Simulation summary

According to r2SCAN+U, the (02-21) surface of Bi2FeGaO6 [R3] (on: cation) has a cation-site NH$_{3}$ adsorption energy of -1.13 eV.
According to PBEsol, LiPdSb [P63/mmc] has a net magnetic moment μ of 0.0 μB/atom.
According to r2SCAN+rVV10, Hf$_{3}$InN [Cmcm] has a rigidity modulus of 87 GPa and a tensile modulus of 220 GPa.
At the r²SCAN level, a (211) slab of S$_{4}$SnZn$_{2}$ [I-4] shows an E$_{surf}$ of 0.6 J/m^2.